First-principles data

According to r2SCAN+rVV10 on rescaled rev-vdW-DF2 geometries, one copper atom incorporated in delta-phase Ni₂Si at the nickel lattice site 3.8 Å below the (100) surface terminated by nickel (axes b < a < c) (remark: the same calculation in rev-vdW-DF2 missed its lab check on pure metals; the clean slab may be magnetic) has an E_sub (Cu from Cu(s), Ni to FM Ni(s)) of 0.82 eV.
At the BEEF-vdW on rescaled rev-vdW-DF2 geometries level, the Ag_Si defect in the first atomic layer of Si-terminated t-WSi₂(112) (remark: the same calculation in rev-vdW-DF2 missed its lab check on pure metals) shows a substitutional formation energy E_form (Ag supplied by solid silver, Si removed to solid silicon) of 0.46 eV and an E_seg (vs. equivalent site 4.4 Å deep, negative when this site is preferred) of -2.70 eV.
At the r2SCAN+rVV10 on rescaled rev-vdW-DF2 geometries level, I in place of one Si atom 4.2 Å below the Si-terminated MnP-type RhSi(011) surface (axes b < a < c) (remark: the same calculation in rev-vdW-DF2 missed its lab check on pure metals; a whole plane shifted sideways, so it may depend on the slab's size) shows a ΔE for host + HI(g) → host with I replacing one Si + ½ H₂(g) + Si(s) of 3.14 eV.
According to RPBE on rescaled rev-vdW-DF2 geometries, substitutional Sb at the Ta site 0.8 Å below the Si-terminated TaSi₂(10-12) surface (Sb relaxes off the site) (remark: the same calculation in rev-vdW-DF2 missed its lab check on pure metals; metastable, as the impurity lies lower away from the site) has a reaction energy of Sb-for-Ta substitution by SbH₃ gas, with 3/2 H₂(g) and solid Ta as by-products of 0.76 eV.
According to BEEF-vdW on rescaled rev-vdW-DF2 geometries, Ta in place of one Si atom 4.2 Å below the Ru/Si-terminated CsCl-type RuSi(110) surface (remark: the same calculation in rev-vdW-DF2 missed its lab check on pure metals) has a substitutional formation energy E_form (Ta supplied by solid tantalum, Si removed to solid silicon) of 0.47 eV.
According to BEEF-vdW on rescaled rev-vdW-DF2 geometries, N in place of one Mo atom 3.1 Å below the Si-terminated tetragonal MoSi2(112) surface (N relaxes off the site) (remark: the same calculation in rev-vdW-DF2 missed its lab check on pure metals) has a reaction energy of N-for-Mo substitution by NH₃ gas, with 3/2 H₂(g) and solid Mo as by-products of 4.05 eV and an E_seg (vs. equivalent site 5.0 Å deep, negative when this site is preferred) of -1.17 eV.
At the rev-vdW-DF2 level, W in place of one Mo atom 1.4 Å below the Mo(100) surface (remark: this method missed its lab check on pure metals) shows a substitutional formation energy E_form (W supplied by solid tungsten, Mo removed to solid molybdenum) of 0.03 eV and an E_seg (vs. equivalent site 4.6 Å deep, negative when this site is preferred) of 0.01 eV.
At the BEEF-vdW on rescaled rev-vdW-DF2 geometries level, platinum incorporated at one Al lattice site 4.0 Å beneath the Al₃Ta(110) surface (Al-terminated) (remark: the same calculation in rev-vdW-DF2 missed its lab check on pure metals) shows a substitutional formation energy E_form (Pt supplied by solid platinum, Al removed to solid aluminum) of 0.08 eV.
According to RPBE on rescaled rev-vdW-DF2 geometries, Ag in place of one Cu atom 3.5 Å below the Al-terminated θ-CuAl2(001) surface (remark: the same calculation in rev-vdW-DF2 missed its lab check on pure metals) has a substitutional formation energy E_form (Ag supplied by solid silver, Cu removed to solid copper) of 0.80 eV.
At the r2SCAN+rVV10 on rescaled rev-vdW-DF2 geometries level, a single tantalum atom substituted into the copper lattice 1.8 Å beneath the (100) face (remark: the same calculation in rev-vdW-DF2 missed its lab check on pure metals) shows a substitutional formation energy E_form (Ta supplied by solid tantalum, Cu removed to solid copper) of 1.13 eV and an E_seg (vs. equivalent site 5.4 Å deep, negative when this site is preferred) of -0.09 eV.
At the rev-vdW-DF2 level, fluorine incorporated at one Al lattice site 2.8 Å beneath the RuAl(100) surface (Al-terminated) (remark: this method missed its lab check on pure metals) shows a ΔE for host + HF(g) → host with F replacing one Al + ½ H₂(g) + Al(s) of 5.51 eV and an E_seg (vs. equivalent site 5.8 Å deep, negative when this site is preferred) of -0.22 eV.
At the RPBE on rescaled rev-vdW-DF2 geometries level, substitutional Ag at the Pt site 4.0 Å below the Si-terminated PtSi(011) surface (axes b < a < c) (remark: the same calculation in rev-vdW-DF2 missed its lab check on pure metals) shows a substitutional formation energy E_form (Ag supplied by solid silver, Pt removed to solid platinum) of 2.20 eV.
At the BEEF-vdW on rescaled rev-vdW-DF2 geometries level, B in place of one Si atom 4.9 Å below the Ni/Si-terminated NiSi(111) surface (axes b < a < c) (remark: the same calculation in rev-vdW-DF2 missed its lab check on pure metals) shows a reaction energy of B-for-Si substitution by BH₃ gas, with 3/2 H₂(g) and solid Si as by-products of 0.46 eV.
According to r2SCAN+rVV10 on rescaled rev-vdW-DF2 geometries, I_Rh in the first atomic plane of stepped Rh(211) (I relaxes off the site) (remark: the same calculation in rev-vdW-DF2 missed its lab check on pure metals; the slab may have a lower magnetic state) has a ΔE for host + HI(g) → host with I replacing one Rh + ½ H₂(g) + Rh(s) of -2.29 eV and an E_seg (vs. equivalent site 4.5 Å deep, negative when this site is preferred) of -4.90 eV.
At the rev-vdW-DF2 level, one O atom filling a single Co vacancy 0.1 Å beneath the Co/Si-terminated (100) facet of CoSi (O relaxes off the site) (remark: this method missed its lab check on pure metals; the clean slab may be magnetic) shows a substitution energy with O referenced to gas-phase H₂O minus H₂ and Co to ferromagnetic bulk Co of -0.20 eV.
At the r2SCAN+rVV10 on rescaled rev-vdW-DF2 geometries level, Pt in place of one Nb atom 4.1 Å below the Si-terminated NbSi2(10-12) surface (remark: the same calculation in rev-vdW-DF2 missed its lab check on pure metals) shows a substitutional formation energy E_form (Pt supplied by solid platinum, Nb removed to solid niobium) of 1.65 eV.